First-principles data

At the r²SCAN level, WMoC (space group I-4m2) shows a cell volume per atom of 12.3 Å³ per atom.